Calculated properties

Q: What does r²SCAN ΔSCF on r²SCAN+rVV10 geometries give for a surface Ga atom (bonded to 3 O, and to N of the adsorbate; 1.9 Å below the adsorbate-free surface's top heavy atom) beside reacted Ti(NMe2)4 (split into C6H18N3Ti (on O and Zn) and C2H6N (on Ga)) on bare amorphous InGaZnO4 (coverage 0.86 per nm²) (remark: its lab check passed, but had no case like this; one small patch, and a learned potential made the glass; other products may be lower)?
A: The Ga 2p3/2 CLS relative to the substrate component is -0.26 eV, the initial-state contribution to the Ga 2p3/2 core-level shift relative to the substrate peak is -0.31 eV and the Ga 2p3/2 XPS shift due to final-state effects, measured from the substrate's own peak is 0.05 eV.

Q: What does LAK on r²SCAN geometries give for an O atom (bonded to 2 Ga and 1 Zn at 1.80 to 2.11 Å) in amorphous ternary oxide containing gallium and zinc in a mole ratio of 5 to 1 (quenched, defect-free, sample ID 2) (remark: such values missed their lab check; a learned potential made the glass)?
A: The oxygen-17 quadrupolar coupling C_Q is -3.90 MHz.

Task: estimate the r²SCAN+rVV10 result for Nd-substituted m-phase Hf$_{0.5}$Zr$_{0.5}$O$_2$ (P21/c) with a Nd cation fraction of 18.8% and a compensating O-vacancy fraction of 4.69% (σ = 0, single SQS configuration, Hf$_{13}$Zr$_{13}$Nd$_6$O$_{61}$) (remark: a more distorted form of the stress-free monoclinic phase is lower).
Answer: direction-averaged clamped-strain static permittivity 18.9, smallest eigenvalue of the static ε$_r$ tensor at zero strain change 16.7, middle principal static relative permittivity at fixed strain 19.4 and largest principal static relative permittivity ε^S 20.7

Q: What does r²SCAN give for an O atom (bonded to 2 In and 1 Ga; 2.34 Å from the defect) at interstitial H (charge -1; as H on metal; nearest metals Ga at 1.6 Å, Ga at 2.1 Å, Ga at 3.1 Å, In at 3.2 Å and In at 3.2 Å) in a-In–Ga–Zn–O with cation ratio In:Ga:Zn = 3:1:1 (remark: not checked against measurements; a learned potential made the glass; usually not the lowest form at this charge; without the cell's charged background, about 0.2 eV higher per unit of positive charge; with the core hole its sign may differ)?
A: The initial-state O 1s core-level binding energy shift relative to the O average in the defect-free film is -0.33 eV and the initial-state chemical shift of the O 1s XPS binding energy from the same atom's defect-free value is -0.22 eV.

Task: estimate the r²SCAN on HSE06 geometries result for an In vacancy next to Mg substituting for In (V$_\text{In}$–Mg$_\text{In}$) in bixbyite In$_2$O$_3$ in #206 (charge -1, spin 1/2, on the In site with 6 O at a mean 2.18 Å and the In site with 6 O at a mean 2.19 Å, about C1 symmetry, nucleus: O with 1 Mg at 2.15 Å and 3 In at 2.17 to 2.20 Å, 2.78 Å from the atom with the most spin).
Answer: e²qQ/h for ¹⁷O 1.84 MHz and integrated spin magnetization in the atom's Voronoi volume 0.021 electrons

Task: estimate the rev-vdW-DF2 result for the reaction Ru(s) + SiH(CH3)3(g) → RuSi(s) + 1/2 C(s) + 5/2 CH4(g) (remark: not checked against measurements).
Answer: reaction energy (electronic) -1.58 eV, free energy change of the reaction at 200 °C, 1 bar of each gas -2.31 eV, free energy change of the reaction at 300 °C, 1 bar of each gas -2.47 eV and free energy change of the reaction at 400 °C, 1 bar of each gas -2.61 eV

Q: What does HSE06 ΔSCF on r²SCAN+rVV10 geometries give for an N atom (bonded to 2 C and Si, and to Mg of the surface) of intact adsorbed SiMe3(NMe2) on pristine MgO(100) (coverage 0.71 × 10¹⁴ cm⁻²) (remark: not checked against measurements)?
A: The ΔE$_B$(N 1s) relative to N bound to one Si and 2 C in gaseous (CH3)3SiN(CH3)2 is -0.01 eV.

Q: What does transition-state theory with Eckart tunneling on PBE0-D3(BJ)//ωB97X-D3(BJ) give for the protonolysis reaction SiH$_2$Cl$_2$(g) + HN(CH$_3$)$_2$(g) → SiH$_2$ClN(CH$_3$)$_2$(g) + HCl(g) (remark: the same calculation in ωB97M-V missed its lab check on rates)?
A: The log10 of the high-pressure-limit rate constant (cm³ molecule⁻¹ s⁻¹) at 100 °C is -14.4, the log10 of the high-pressure-limit rate constant (cm³ molecule⁻¹ s⁻¹) at 200 °C is -14.4, the log10 of the high-pressure-limit rate constant (cm³ molecule⁻¹ s⁻¹) at 300 °C is -14.4 and the log10 of the high-pressure-limit rate constant (cm³ molecule⁻¹ s⁻¹) at 400 °C is -14.3.

Task: estimate the ωB97M-V//ωB97X-D3(BJ) result for gaseous RuEt⁻ (triplet, anion of: ethylruthenium) (remark: the singlet is spin-contaminated, so the true gap is probably about twice this; spin-contaminated).
Answer: singlet energy relative to the triplet (without ZPE) 0.51 eV

Task: estimate the transition-state theory on HSE06-D3(BJ)//r²SCAN+rVV10 result for the reaction OH* + BuPO3H2 → O2P(OH)Bu* + H2O (BuPO3H2 = butylphosphonic acid) on amorphous TiO2 with 4.1 OH per nm² (1.46 nm² cell, gas at 10 Pa) (remark: r2SCAN+rVV10 missed its lab check on sticking probabilities; an upper limit; no saddle was found; one patch of a glass that a learned potential made; other bonds change too; the path is probably at a poor site; with estimated vibrations).
Answer: log10(net TOF / s⁻¹) at 150 °C, without competing reactions 4.3, log10(net TOF / s⁻¹) at 250 °C, without competing reactions 4.3, log10(net TOF / s⁻¹) at 350 °C, without competing reactions 4.3 and log10(net TOF / s⁻¹) at 450 °C, without competing reactions 4.2

Q: What does r²SCAN+rVV10 give for initially bare GaN(10-10), after adsorbing 1.0 HCl per nm² (0.99 nm² cell)?
A: The vacuum-level shift ΔE$_{vac}$ from the unmodified surface, with the slab-interior potential as reference is 0.45 eV.

Q: What does r²SCAN ΔSCF on r²SCAN+rVV10 geometries give for an O atom (in C6H15O3Si; bonded to C and Si) of the adsorbed product of the step O-H* + Si(OEt)4 → O-Si(OEt)3* + EtOH on hydroxylated m-HfO$_2$($\bar{1}$11) with terminal and bridging OH coverages of 2.3 and 2.3 nm⁻² (coverage 0.76 × 10¹⁴ cm⁻²) (remark: not checked against measurements; the product may have lower forms)?
A: The O 1s core-level shift relative to O bonded to C and Si in gas-phase TEOS is -1.14 eV, the initial-state part of the O 1s shift (relative to O bonded to C and Si in gaseous Si(OEt)4) is -0.19 eV and the final-state (screening) part of the O 1s shift (relative to O bonded to C and Si in gaseous Si(OEt)4) is -0.95 eV.

Q: What does RPBE//rev-vdW-DF2 give for *CH$_3$CH → *CH$_2$CH + *H on the Al/Co-terminated CoAl(110) facet?
A: The intrinsic activation energy of the surface step, from the adsorbed reactant is 0.46 eV.

Task: estimate the HSE06 on r²SCAN geometries result for a Zn atom (bonded to 4 O at 1.90 to 2.03 Å) in amorphous ternary oxide containing gallium and zinc in a mole ratio of 1 to 2 (quenched, defect-free, sample ID 2) (remark: such values missed their lab check; a learned potential made the glass).
Answer: C_Q(⁶⁷Zn) 20.6 MHz

Task: estimate the B2GP-PLYP-D3(BJ)//ωB97X-D3(BJ) result for the gas-phase dissociation AlHFCl → AlHCl + F (remark: not checked against measurements).
Answer: 0 K bond dissociation energy 6.68 eV

Q: What does rev-vdW-DF2 give for benzotriazole adsorbed on Mo(110), with half a layer of O in threefold hollows (2×1) (coverage 0.89 per nm², intact)?
A: The shortest bond from adsorbate N to surface Mo is 2.11 angstrom.

Q: What does harmonic transition-state theory on optB88-vdW//rev-vdW-DF2 give for the reaction SiFI2* → SiI2* + F* on Si-terminated PtSi(011) (axes b < a < c) (remark: the same calculation in rev-vdW-DF2 missed its lab check on barriers)?
A: The log10 of the forward rate coefficient in s⁻¹ at 200 °C is 5.9, the log10 of the forward rate coefficient in s⁻¹ at 300 °C is 7.0, the log10 of the forward rate coefficient in s⁻¹ at 400 °C is 7.8 and the log10 of the reverse reaction rate per site in s⁻¹ at unit coverages and 300 °C is 3.4.

Q: What does HSE06 give for interstitial O next to a Se substitutional (O$_\text{i}$–Se$_\text{Si}$) in diamond cubic Si in #227 (μ$_{tot}$(q = +1) = 1 μB, μ$_{tot}$(q = 0) = 0 μB) (remark: such energies were too low in their lab check)?
A: The vertical optical emission energy, conduction band to defect, charge +1 before capture is 0.16 eV, the Franck-Condon photoionization energy for electron release from charge 0 is 0.21 eV, the vertical emission energy for recombination of a valence band hole with the defect in charge state 0 is 0.93 eV and the optical ionization energy (vertical) for hole detrapping from charge +1 is 0.98 eV.

Task: estimate the r²SCAN-D4//PBE0-D3(BJ) result for the gas-phase reaction BMe2(nPr) → BHMe2 + propene (remark: not checked against measurements).
Answer: ΔH$_{rxn}$ at 298 K 130.1 kJ mol⁻¹

Task: estimate the ωB97M-V//r²SCAN+rVV10 result for XeF$_2$ on bare low-quartz SiO$_2$(0001) with siloxane bridges (molecularly adsorbed at 0.70 per nm²) (remark: not checked against measurements).
Answer: adsorption energy E$_{ads}$ (negative = exothermic) -0.35 eV

Task: estimate the ωB97M-V//ωB97X-D3(BJ) result for the gas-phase ligand exchange WH2Cp2 + Al(CH3)3 → WH(CH3)Cp2 + AlH(CH3)2.
Answer: Eckart tunneling correction factor for the highest transition state at 100 °C 1.2, Eckart tunneling correction factor for the highest transition state at 200 °C 1.1, Eckart tunneling correction factor for the highest transition state at 300 °C 1.1 and Eckart tunneling correction factor for the highest transition state at 400 °C 1.1

Task: estimate the r²SCAN+rVV10 with HSE06 band edges result for Sc substituting for W (Sc$_\text{W}$) in 2H-WSe$_2$ (remark: such peaks were too low in GaN; this method missed its lab check on levels).
Answer: PL band maximum ħω_max for radiative capture of a CBM electron in charge state 0 1.04 eV

Task: estimate the rev-vdW-DF2 result for the transfer of one hydrogen atom from adsorbed Mo(NH$_2$)Br to the Mo/N-terminated β-Mo$_2$N(001) surface to leave adsorbed Mo(NH)Br (remark: this method missed its lab check; the program warned about an electronic state).
Answer: intrinsic activation energy of the surface step, from the adsorbed reactant 1.14 eV

Q: What does CCSD(T)//ωB97X-D3(BJ) give for dissociative electron attachment to gas-phase SiH$_3$(NC$_4$H$_8$) yielding SiH$_2$(NC$_4$H$_8$)⁻ + H (ligand: pyrrolidino) (remark: not checked against measurements)?
A: The thermochemical reaction threshold ΔE(0 K) is 2.62 eV.